Computed values

Ag2SrS2 (#139), at the lattice parameters of BaAg2S2 / HSE06 / calculated smallest valence-to-conduction band gap at the same k-point 1.341 eV
Cr2Mo6Sc3Zr (#160) / LDA (remark: doubtful: it includes the strain energy of another functional's geometry) / E_form 0.02 eV per atom
W3Mo (P4/mmm) / PBEsol / calculated bandgap energy 0.00 eV
GaAuZr4N2 (#187) / MACE-MPA-0 (machine-learned potential) / bulk modulus 153 GPa
AuNbTi2 (#123) / PET-MAD-S 1.6 (machine-learned potential) / E_form -0.28 eV per atom
LiRb7O4 (#215) / LDA / conduction-band effective mass 0.34 m₀
Nb2WZr (#225) / PBEsol (remark: without LO-TO splitting) / highest Γ-point phonon frequency 211 cm⁻¹
PdTa2 (#140) / PBEsol / electron-phonon resistivity at 300 K 76.9 μΩ-cm
TaMo4N5 (Amm2) / PBEsol / electron-phonon resistivity at 300 K 36.8 μΩ-cm
Sn3CoFe2 (#65) / SevenNet-0 (machine-learned potential) / bulk modulus 104 GPa
Na2SnZrTe4 (P2/m) / r2SCAN / average distance from the Te site to its 6 nearest neighbors 3.140 Å
Rb2TeS2 (Cmc21), +2% biaxial strain in the (001) plane / r2SCAN / lattice constant a 7.875 Å / cell length b 11.02 Å / unit-cell parameter c 7.828 Å / ρ_calc 3.548 g cm⁻³ / nearest-neighbor distance averaged over all atoms 2.836 Å / minimum first-shell distance around Rb 3.441 Å
fluorite-type CoSi2, +3% biaxial (110) strain at constant perpendicular cell length / r2SCAN / electron-phonon resistivity at 300 K 11.5 μΩ-cm; vs observed: unstrained CoSi2 (Fm-3m): resistivity = 15 μΩ cm (single crystal, 298 K, high residual resistivity from defects)
OsLiCl6 (#2) / M08-SO / largest local magnetic moment (spin contribution) 2.534 μB
AgKGeCl6 (#216) / r2SCANh / calculated smallest valence-to-conduction band gap at the same k-point 2.934 eV
Zr3S2Se4 (#164), (0001) biaxial strain, ε = +1% / rVV10 / frequency of the lowest Γ-point optical mode (negative values denote imaginary frequencies) 21.34 cm⁻¹